First-principles data

Ru on an α-Ga2O3 (0001) substrate; r2SCAN with HSE06 band edges (remark: this method failed its lab check); electron barrier 1.43 eV; hole barrier 3.19 eV
PtSi on a CdTe (110) substrate; r2SCAN with HSE06 band edges (remark: this method failed a lab check: a barrier's change between two contacts on one III–V crystal; this method failed a lab check: a barrier's change between two nitrides or other such compounds on Si or Ge); electron barrier 0.20 eV; hole barrier 1.04 eV
ScSi on a Si (111) substrate, with C segregated at the interface; r2SCAN with HSE06 band edges (remark: this method failed its lab check); electron barrier 0.40 eV; hole barrier 0.72 eV
LaSi on Si(001), with segregated Li; r2SCAN with HSE06 band edges (remark: this method failed its lab check); electron barrier 0.27 eV; hole barrier 0.85 eV
ScSi on a Si (111) substrate, with Ca segregated at the interface; r2SCAN with HSE06 band edges (remark: this method failed its lab check); electron barrier 0.45 eV; hole barrier 0.67 eV
1L WS2 supported on Mg (10-10); r2SCAN+rVV10 with HSE06 band edges (remark: this method failed a lab check: a barrier's change between two contacts, against spectra); electron barrier 0.394 eV; hole barrier 1.672 eV
Ni (001) in contact with Sc2Si2O7 (110) (thortveitite structure); r2SCAN+rVV10 with HSE06 band edges; electron barrier 1.93 eV
Nb3Os on Si(001); r2SCAN with HSE06 band edges (remark: this method failed its lab check); electron barrier 0.27 eV; hole barrier 0.85 eV
YSn3 on an AlGaSb2 (001) substrate; r2SCAN with HSE06 band edges (remark: this method failed its lab check); electron barrier 0.18 eV; hole barrier 0.67 eV
YIr2 on a GaAs (110) substrate; r2SCAN with HSE06 band edges (remark: this method failed its lab check); electron barrier 0.55 eV; hole barrier 0.68 eV
cubic TiW (110) [bcc (110)] deposited on tetragonal LuVO4 (100); r2SCAN+rVV10 with HSE06 band edges (remark: this method failed a lab check: a barrier's change between two metals on one substrate); electron barrier 0.51 eV; hole barrier 3.91 eV
Sb(0001) on NaTaO3(120) (orthorhombic perovskite structure); r2SCAN+rVV10 with HSE06 band edges; electron barrier 0.22 eV
MoPt2Si3 on CdSe(000-1); r2SCAN with HSE06 band edges (remark: this method failed its lab check); electron barrier -0.08 eV; hole barrier 1.49 eV
tetragonal SrGa4 (101) deposited on orthorhombic Al4CO4 (010); r2SCAN+rVV10 with HSE06 band edges (remark: this method failed a lab check: a barrier's change between two metals on one substrate); electron barrier 1.45 eV; hole barrier 3.76 eV
cubic TiW (100) [bcc (100)] deposited on trigonal CdAs2O6 (10-12); r2SCAN+rVV10 with HSE06 band edges (remark: this method failed a lab check: a barrier's change between two metals on one substrate); electron barrier 0.23 eV; hole barrier 3.99 eV
cubic LaSb (100) deposited on tetragonal MnF2 (110); r2SCAN+rVV10 with HSE06 band edges (remark: this method failed a lab check: a barrier's change between two metals on one substrate); electron barrier 1.86 eV; hole barrier 2.96 eV
Er on a Cd2SeTe (110) substrate; r2SCAN with HSE06 band edges (remark: this method failed a lab check: a barrier's change between two contacts on one III–V crystal; this method failed a lab check: a barrier's change between two nitrides or other such compounds on Si or Ge; 4f levels left out); electron barrier -0.52 eV; hole barrier 1.61 eV
NiAs on GaN(000-1); r2SCAN with HSE06 band edges (remark: this method failed its lab check); electron barrier 1.68 eV; hole barrier 1.47 eV
Sb on an AlGaSb2 (110) substrate; r2SCAN with HSE06 band edges (remark: this method failed a lab check: a barrier's change between two contacts on one III–V crystal; this method failed a lab check: a barrier's change between two nitrides or other such compounds on Si or Ge); electron barrier 0.48 eV; hole barrier 0.37 eV
Be2Fe on a SiGe (001) substrate; r2SCAN with HSE06 band edges (remark: this method failed its lab check); electron barrier 0.62 eV; hole barrier 0.42 eV
I4/mcm Co2B(101) on P213 RuSi(110); r2SCAN+rVV10 with HSE06 band edges (remark: this method failed a lab check: a barrier's change between two metals on one substrate); electron barrier 0.45 eV; hole barrier 0.25 eV
WSi2(110)/Si(111) contact with Sb dopant atoms on interfacial Si sites, at a coverage of 1.95 × 10¹⁴ atoms cm⁻²; r²SCAN (remark: a nearly equal site gives another shift; the Fermi level reaches a band edge; an idealized interface; this method failed its lab check); electron barrier 0.03 eV; hole barrier 0.75 eV
Ta2Co on an AlN (10-10) substrate; r2SCAN with HSE06 band edges (remark: this method failed its lab check); electron barrier 2.38 eV; hole barrier 3.23 eV
TiSi(101)/Si(001) contact with Sn dopant atoms on interfacial Si sites, at a coverage of 1.69 × 10¹⁴ atoms cm⁻²; r²SCAN (remark: an idealized interface; this method failed its lab check); electron barrier 0.40 eV; hole barrier 0.38 eV